Calculated properties

With r2SCAN+rVV10, we obtain for MgRb6Cl8 (space group Fm-3m) a mean Bader basin volume (Rb) of 28.0 Å³, a mean Bader basin volume (Mg) of 5.8 Å³ and a mean Bader basin volume (Cl) of 36.2 Å³.
Calculations on SnAg2K2S4 (space group P2/c) with r2SCAN+rVV10 yield a field gradient Vzz (Ag) of -11.0 ×10²¹ V/m², a field gradient's asymmetry (Ag) of 0.82, a field gradient Vzz (Sn) of -5.22 ×10²¹ V/m² and a field gradient's asymmetry (Sn) of 0.69.
With r2SCAN, we obtain for CuIr2Ni (space group C2/m) a volume of 12.9 Å³ per atom.
Calculations on CsCl-type InLa (space group Pm-3m) with r2SCAN yield an electrons per atom (filled shells, In 5p) of 1.9 and a band centre from the Fermi level (filled shells, In 5p) of -1.46 eV.
Calculations on ThBa2O4 (space group Pbam) with r2SCAN yield a mean electron mass of 0.73 electron masses.
With r2SCAN, we obtain for CuMg (space group R-3m) a colour CIELAB (L*) of 88, a colour CIELAB (a*) of 3, a colour CIELAB (b*) of 7 and a colour CIELAB (C*) of 7.
Calculations on K2BiI5O15 (space group Aem2) with r2SCAN yield a shear modulus of 17.8 GPa, a Young's modulus of 45.0 GPa, a Poisson ratio of 0.27, a density of 4.92 g/cm³, a hydrostatic bulk modulus of 31.1 GPa and a universal anisotropy index of 0.74.
With r2SCAN, we obtain for PdIrLa2P2 (space group P-6m2) a shear modulus of 43.7 GPa, a Young's modulus of 117 GPa, a Poisson ratio of 0.34, a density of 8.42 g/cm³, a hydrostatic bulk modulus of 117 GPa and a universal anisotropy index of 0.26.
Calculations on Sc4C2SbSe (space group P-6m2) with r2SCAN yield a shear modulus of 74.5 GPa, a Young's modulus of 184 GPa, a Poisson ratio of 0.23, a density of 4.88 g/cm³, a hydrostatic bulk modulus of 114 GPa and a universal anisotropy index of 0.01.
With r2SCAN, we obtain for SrCaAgSi3 (space group Fmmm) a quadrupole coupling size (Ca) of 0.156 MHz, a highest NQR line (Ca) of 0.032 MHz, a field gradient Vzz (Ag) of 15.0 ×10²¹ V/m² and a field gradient's asymmetry (Ag) of 0.14.
With r2SCAN, we obtain for Al3W (space group C2/m) a mean Bader basin volume (W) of 32.6 Å³ and a mean Bader basin volume (Al) of 9.1 Å³.
Calculations on KGa2UCl8 (space group P2/m) with r2SCAN+rVV10 yield a nearest neighbours (U–Cl) of 2.50 Å, a nearest neighbours (Ga–Cl) of 2.58 Å and a nearest neighbours (K–Cl) of 3.06 Å.
Calculations on InAuMgSc (space group F-43m) with r2SCAN yield a states at the Fermi level per eV per atom of its element (Sc 3d) of 0.55, a states at the Fermi level per eV per atom of its element (Au 5d) of 0.079, a states at the Fermi level per eV per atom of its element (In 5s) of 0.027 and a states at the Fermi level per eV per atom of its element (In 5p) of 0.34.
With r2SCAN, we obtain for Co6Y12Te (space group Im-3) a site moments (Y) of -0.10 μB and a site moments (Co) of 0.96 μB.
Calculations on Y4SiAsSe2 (space group P2/m) with r2SCAN yield a states at the Fermi level of 0.22 per eV per atom.
With r2SCAN+U, we obtain for MnTl2F4 (space group I4/mmm) an energy of formation of -2.37 eV per atom.